Simulation summary

At the r2SCAN level, PtCoO2 (R-3m) (+3% biaxial strain in the (10-10) plane, other dimensions held) (remark: doubtful: the average over energy may be far from the value at the Fermi level itself, and can even change the other way) shows a DOS within ~0.2 eV of EF of 0.162 states/eV per atom.

At the HSE06 level, Al5As3Sb2 (R3m) (remark: doubtful: it includes the strain energy of another functional's geometry) shows a formation energy of -0.45 eV per atom.

At the r²SCAN+rVV10 level, PtZr2S3Se3 (P3m1) shows a cell volume per atom of 22.8 Å^3/atom.

According to PBEsol, Cu2 Lu2 S3 Se3 Sr2 (Cm) (remark: doubtful) has a static dielectric constant of 15.8.

According to PBEsol+SOC, Co3CuAl2 (P4mm) has a DOS within ~0.4 eV of EF of 0.850 states/eV per atom, a largest atomic spin magnetic moment of 1.352 μ_B and a largest orbital moment magnitude on any atom of 0.049 μ_B.

According to PBEsol+D3, t-Se (+1.6% equibiaxial strain in (11-20)) (remark: doubtful: it relaxed to a cell whose proportions differ from the given one's by over 8%) has a calculated band gap of 0.12 eV. In the lab, unstrained Se (grey (trigonal), P3121) shows a band gap of 1.8 eV.

At the PET-OMAD-S (machine-learned potential) level, the Ti-Rh compound Ti2Rh (I4/mmm) (-3.6% equibiaxial strain in (001)) shows a softest optical mode frequency at q = 0 (negative if unstable) of 186.4 1/cm.

According to rVV10, Na2Ga2SSe3 (R3m) has a cell volume per atom of 26.7 Å^3/atom.

According to vdW-DF-cx, Al4 Nb1 Rh2 Ru4 Ti1 (C2/m) (remark: doubtful: it includes the strain energy of another functional's geometry) has a ΔH_mix relative to TiRu2RhAl2 (Cmmm) and NbRu2RhAl2 (Cmmm) of -8.214 meV/atom.

According to mBEEF, Hf2 S2 Se4 Zr1 (Cm) has a formation energy of -1.43 eV per atom.

According to TM, the cobalt hafnium silicide Co2HfSi2 (I4/mmm) (under biaxial strain of +1.5% in the (100) plane, other dimensions fixed) has a DOS within ~0.2 eV of EF of 0.461 states/eV per atom, a total energy per atom referenced to zero strain of 8.594 meV/atom and an average in-plane normal stress (+ tensile, − compressive) of 6.944 GPa.

At the r2SCAN level, the sodium selenide NaSe (P-1) shows a calculated band gap of 1.32 eV.

At the r2SCAN level, O2 Si1 (C2221) ([001] axis strained by +4.5%, remaining dimensions unchanged) (remark: doubtful: the cell's symmetry or starting geometry may have kept it from a lower structure) shows a total energy per atom referenced to zero strain of 5.171 meV/atom and a longitudinal stress in uniaxial tension (+) or compression (−) of 1.964 GPa.

At the HSE06 level, As4 Ga4 In1 P1 (R3m) shows a softest optical mode frequency at q = 0 (negative if unstable) of 41.18 1/cm.

At the PET-MAD-S 1.6 (machine-learned potential) level, Y3ZnAl2 (P4/mmm) shows a formation energy of -0.45 eV per atom.

According to BEEF-vdW, the lanthanum silver gold silicide La2Ag3AuSi4 (C222) has a cell volume per atom of 20.1 Å^3/atom.